First-principles data

PBE0-D3(BJ)//ωB97X-D3(BJ) gives the gas-phase ion-pair formation e⁻ + InCl2(OtBu) → InCl(OtBu)⁺ + Cl⁻ + e⁻ (remark: not checked against measurements) a 0 K thermochemical limit for the reaction of 7.52 eV.
HSE06 on r2SCAN geometries gives a Ga atom (neighbours O at 1.86, 1.91, 1.92, 1.94 and 1.98 Å; nearest metal Zn at 2.74 Å; 4.76 Å from the defect) at an O vacancy holding one H (charge 0; as H on metal; the missing O was bonded to 1 In and 3 Ga; nearest metals Ga at 1.8 Å, Ga at 2.0 Å, Ga at 2.4 Å, In at 2.5 Å and Ga at 3.3 Å) in amorphous In-Ga-Zn oxide (In:Ga:Zn = 1:4:1) (remark: a learned potential made the glass; this form is never the stable one in HSE06) a s-orbital spin population in the atom's PAW sphere of 0.002 electrons, an atomic p spin population (PAW sphere) of 0.003 electrons and a l = 2 spin population in the atom's PAW augmentation sphere of 0.001 electrons.
PBEsol gives fcc-Cu bicrystal with interstitial O at the asymmetric Σ27 (1 4̄ 1)/(1̄1 4̄ 5) interface, 35.4° misorientation (site ranked 3 of 91 from the most stable by a learned potential, 1.23 solute atoms per nm²) (remark: not checked against measurements) an E_seg relative to the most stable site in bulk Cu (negative if bound) of -1.40 eV.
PBEsol on rescaled r2SCAN geometries (VASP) predicts that S on Sb's site at the intrinsic stacking fault on (111) in InSb [F-43m] (charge +1) (remark: not checked against measurements; the reference site may not be converged; uncertain by about 0.005 eV from the potential step across the fault) has a dopant segregation energy at the site closest to the fault plane, taken from the side of the polar fault with the lower dopant energy, negative values meaning segregation is favored of -0.019 eV.
PBE0-D3(BJ) gives the gas-phase reaction ScCl3(AsH3) → ScCl3 + AsH3 a Sc-L bond length in the reactant (L = leaving ligand, bound through As) of 2.804 Å, a total Wiberg-Mayer bond order to the leaving ligand of 0.44, a reciprocal of the compliance constant of the bond that breaks of 57 N/m, a q_Bader(leaving ligand) in the reactant of 0.11 e and an electronic dissociation energy to unrelaxed fragments of 94 kJ mol⁻¹.
ωB97X-D3(BJ) predicts that gaseous PtBr2 (name: platinum dibromide) has a q_Hirshfeld(Pt) of 0.21 e, a Hirshfeld charge on each Br atom of -0.11 e, a Hirshfeld spin on Pt of 1.23 and a Hirshfeld spin population on each Br atom of 0.39.
r2SCAN predicts that As on N's site next to interstitial H in wurtzite GaN [P63mc] (charge -1, Cs symmetry, local vibrational mode: the 2nd highest of 3) has a H→D isotope shift of the defect's harmonic vibrational frequency of -365.3 cm^-1 and a H/D wavenumber ratio in the harmonic approximation on deuteration of the defect of 1.370.
r2SCAN gives Zr on Ga's site in CuAu-ordered GaAlAs2 [P-4m2] (an ordered alloy) a nearest-neighbour Zr–As distance, charge state +1 of 2.60 Å, a Δr(Zr) from the lattice site, q = +1 of 0.05 Å, a nearest-neighbour Zr–As distance, charge state 0 of 2.62 Å and a Δr(Zr) from the lattice site, q = 0 of 0.03 Å.
scalar-relativistic PBE0 gives an isolated Li⁰–Co⁰ atom pair (lowest electronic state found, relative to the separate atoms) (remark: not checked against measurements) an interatomic potential energy U(r) at r = 0.3 Å of 706.6 eV, an interatomic potential energy U(r) at r = 0.35 Å of 475.9 eV, an interatomic potential energy U(r) at r = 0.4 Å of 333.0 eV, an interatomic potential energy U(r) at r = 0.45 Å of 241.0 eV, an interatomic potential energy U(r) at r = 0.5 Å of 178.9 eV and an interatomic potential energy U(r) at r = 0.6 Å of 102.8 eV.
r2SCAN-D4//ωB97X-D3(BJ) predicts that the product complex of the gas-phase ligand exchange Nb((CH3)3CN)(N(CH3)2)3 + AlCl3 → Nb((CH3)3CN)(N(CH3)2)2Cl + Al(N(CH3)2)Cl2 (singlet) (remark: not checked against measurements) has an enthalpy relative to the separated reactants at 298 K of -249.3 kJ mol⁻¹.
RPBE predicts that a Si dangling bond (backed by three Si, a centre of the Pb family) near the interface of SiO₂ on Si₀.₇₅Ge₀.₂₅(110) with the in-plane lattice parameter of the Si₀.₇₅Ge₀.₂₅ fixed to that of Si (0.7 Å into the Si0.75Ge0.25 from interface 2, total charge 0, reaction: Si• + H2 → Si-H + H) (remark: one path at one site in one model; the released atom ends up bonded, not free; the same calculation in HSE06 missed its lab check) has an initial-state energy on the reaction path, measured from the bare neutral dangling bond and isolated H₂ of 0.86 eV, an E_TS relative to neutral DB + H₂(g) of 1.76 eV, an energy change from the isolated neutral dangling bond and gaseous H₂ to the final state of 1.12 eV and a reaction energy at infinite separation of reactants and products of 1.44 eV.
r2SCAN predicts that a hydrogen–vacancy defect pair (Hᵢ–v_O) in ordered Hf₀.₅Zr₀.₅O₂ [Pc, monoclinic] (polar orthorhombic phase, Hf and Zr in alternate (001) planes, charge +1, on the O site with 2 Hf at 2.04 to 2.14 Å and 1 Zr at 2.17 Å, atom: O with 2 Hf at 2.10 to 2.31 Å and 2 Zr at 2.17 to 2.23 Å, 2.4 Å from the defect) (remark: the H fills the vacancy) has a net Bader charge on O in the ground state of -1.35 e and a shift in the QTAIM atomic charge of O from its value in the defect-free crystal of -0.01 e.
rev-vdW-DF2 predicts that adsorption structure of OH on unterminated cubic TaN(100), distorted (coverage 0.65 per nm², intact) (remark: the thin slab distorts; the surface is metastable, as it has a lower form) has a shortest O_ads–Ta_surf bond distance of 1.95 Å.
r2SCAN+rVV10 gives the reaction N-H* + BCl3 → N-BCl2* + HCl (first ligand exchange) on (NH₂ + H)/AlN(101̄0) at a coverage of one NH₂ on each surface Al and one H on each surface N (0.93 nm² cell) a d(B–N) of the new bond in the product of 1.38 Å.
PBEsol ΔSCF on r2SCAN+rVV10 geometries gives a Cl atom (in Cl3Hf; bonded to Hf; one of 3 alike) of the adsorbed product of the step Si-H* + HfCl4 → Si-HfCl3* + HCl on Si(100)-(2×1):H with H–Si–Si–H dimers (coverage 0.85 per nm²) (remark: its lab check passed, but had no case like this; the product may have lower forms; less sure, as electrons probably drifted into a level that the hole pulls down) a BE(Cl 2p3/2) relative to E_vac of the surface prior to adsorption (single-line experimental calibration) of 204.39 eV.
ωB97M-V//PBE0-D3(BJ) gives the gas-phase reaction Al(Me-amd)I2 → AlI2 + Me-amd (Me-amd: N,N'-dimethylacetamidinate) (remark: not checked against measurements) a reaction enthalpy at 298 K of 503.1 kJ mol⁻¹.
optB88-vdW//PBE0-D3(BJ) predicts that the gas-phase reaction cyclo[CH2CH2CH2CH2CH2] → cyclo[CH2CH2CH2CHCH] + H2 (remark: the same calculation in ωB97M-V missed its lab check on main-group barriers) has a ΔH‡ at 298 K for one step of 445.0 kJ mol⁻¹.
r2SCAN-D4//ωB97X-D3(BJ) gives the gas-phase dissociative ionization e⁻ + GeH2(OMe)2 → GeH(OMe)2⁺ + H + 2 e⁻ (remark: not checked against measurements) a 0 K thermochemical limit for the reaction of 10.47 eV.
RPBE-D3//r2SCAN+rVV10 gives Ti(OiPr)4 adsorbed on bare bixbyite In2O3(111) (coverage 0.56 per nm², intact) (remark: not checked against measurements) a binding energy to the surface (negative if bound) of -2.12 eV.
ωB97M-V//ωB97X-D3(BJ) predicts that gaseous CH3CHN(CH2CH3)2 (remark: not checked against measurements; the ion is at best metastable) has an electron affinity (adiabatic) of -0.27 eV.
r2SCAN+rVV10 predicts that a T-phase (P4mm) KNbO₃ (001) layer between two grounded Rh (001) contacts (17 cation planes thick, ending in KO, fcc Rh strained to fit the film, abrupt single-domain model, planes counted from the interface that the polarization points away from) (remark: not checked against measurements) has a DOS at the Fermi level in cation layer 13 of 1.6e-05 per eV per cation, a DOS at the Fermi level in cation layer 14 of 0.0037 per eV per cation, a DOS at the Fermi level in cation layer 15 of 0.00037 per eV per cation, a DOS at the Fermi level in cation layer 16 of 0.050 per eV per cation and a DOS at the Fermi level in cation layer 17 of 0.049 per eV per cation.
ωB97M-V/SMD//B3LYP-D4 gives the aqueous cleavage of the Si-O bond of SiF3-OSi(CH3)3 (a cluster model of a silylated oxide or low-k film) by water (3 further explicit waters, in pure water, associative path) (remark: this method missed its lab check; a lower path may exist) a largest free energy barrier at 25 °C measured from the reactants or any preceding minimum of 65.3 kJ mol⁻¹ and a log10 of the Eyring rate constant per bond (s⁻¹) in pure water at 25 °C of 1.4.
r2SCAN ΔSCF on r2SCAN+rVV10 geometries gives an N atom (in C6H18N3Ti; bonded to 2 C and Ti, and to Zn of the surface; one of 2 alike) of reacted Ti(NMe2)4 (split into C6H18N3Ti (on O and Zn) and C2H6N (on Ga)) on bare a-InGaZnO₄ (coverage 0.86 per nm²) (remark: not checked against measurements; one small patch, and a learned potential made the glass; other products may be lower) a N 1s core-electron binding energy shift ΔCEBE relative to N with 2 C and Ti as bonded neighbours in Ti(NMe2)4 vapour of 1.86 eV, an initial-state part of the N 1s shift (relative to N bonded to 2 C and Ti in gaseous Ti(NMe2)4) of 2.85 eV and a final-state (screening) part of the N 1s shift (relative to N bonded to 2 C and Ti in gaseous Ti(NMe2)4) of -0.99 eV.
ωB97M-V/SMD//B3LYP-D4 gives splitting of SiF₃–CH₃ (a cluster mimicking low-k organosilica) at the Si–C bond by HF and H₃O⁺ acting together in water (3 further explicit waters, etchant at 1 mol/L, its parts already together, associative path) (remark: this method missed its lab check; the change with temperature is unreliable) a largest free energy barrier at 80 °C measured from the reactants or any preceding minimum of 161.6 kJ mol⁻¹ and a log10(k_Eyring/s⁻¹) per bond at 80 °C with 1 mol/L pre-associated etchant of -11.0.
ωB97M-V/SMD//B3LYP-D4 with 12 explicit outer waters predicts that the aqueous equilibrium [Ba(HO2)(H2O)8]⁺ ⇌ [Ba(HO2)(OH)(H2O)5] + 2 H2O + H⁺ (ligand, in any protonation state: peroxide) (remark: this method missed its lab check; the method's mean absolute error on like measurements is 1.6 log units) has a pK_a at 25 °C of 19.9 and a Δ_rG° at 25 °C of 113.4 kJ mol⁻¹.
ωB97M-V without VV10//ωB97X-D3(BJ) predicts that gaseous SiEt(OMe) (name: ethyl(methoxo)silicon) has a dipole moment of 0.67 D.
HSE06 on r2SCAN+rVV10 geometries gives polar o-ZrO₂ with 6.25% of the cations replaced by Gd and 1.56% of the O sites left vacant as compensation (clamped to the polar phase's (001) plane at +3% biaxial strain, in its own lowest orientation, one quasi-random Zr30Gd2O63 cell) (remark: not checked against measurements; 4f levels left out) a computed band-gap energy (counting any defect levels) of 5.01 eV.
RPBE//r2SCAN+rVV10 predicts that the reaction Cu(py)* + pyridine(g) → Cu(py)2* (py = pyridine) at a top Cu atom (originally bonded to 4 Cl) on CuCl₂(001) surface (1.67 nm² cell) (remark: not checked against measurements; a lower magnetic state may exist; a state may be metastable; its electronic state is in doubt) has a ΔE_uptake of the ligand of 0.04 eV.
r2SCAN predicts that a Ga atom (bonded to 4 O; 3.11 Å from the defect) at interstitial H (charge -1; as H on metal; nearest metals Zn at 1.6 Å, Ga at 2.6 Å, Zn at 2.6 Å, Zn at 3.0 Å and Ga at 3.1 Å) in amorphous gallium zinc oxide with an atomic Ga:Zn ratio of 1:1 (remark: such values missed their lab check; a learned potential made the glass; usually not the lowest form at this charge; the sign means little, as η is near 1) has a C_Q(⁷¹Ga) of 19.6 MHz and an EFG tensor asymmetry of 0.90.
HSE06 on r2SCAN+rVV10 geometries gives ZnO in the layered hexagonal phase, with the layers constrained to be flat (clamped to the wurtzite phase's (0001) plane at +2% biaxial strain) (remark: not checked against measurements) a top of the valence band relative to that in the wurtzite film after aligning at the anion sites of 0.12 eV and an anion-aligned CBM shift from the wurtzite film of 0.40 eV.
rev-vdW-DF2 gives N_Si in TiSi(210) (Si/Ti-terminated, site depth 0.7 Å) (axes b < c < a, N relaxes off the site) (remark: this method missed its lab check on pure metals) an E_form(N_Si) with respect to NH₃(g) − 3/2 H₂(g) and solid Si of 1.09 eV and an E_seg (vs. equivalent site 5.0 Å deep, negative when this site is preferred) of -0.11 eV.
r2SCAN predicts that an H atom (neighbours Zn at 1.67 Å (which has 3 O), Zn at 1.74 Å (3 O); nearest O at 2.90 and 2.92 Å) at an O vacancy holding one H (charge -1; as H on metal; the missing O was bonded to 1 Ga and 2 Zn; nearest metals Zn at 1.8 Å, Zn at 2.1 Å, Zn at 2.7 Å, Zn at 2.7 Å and Ga at 2.9 Å) in amorphous gallium zinc oxide with an atomic Ga:Zn ratio of 1:5 (remark: such values missed their lab check, which had only other elements; a learned potential made the glass; metals trap two of the electrons, and in HSE06 such forms are almost never as stable as charge +1) has a C_Q(²H) of 0.050 MHz and an EFG tensor asymmetry of 0.56.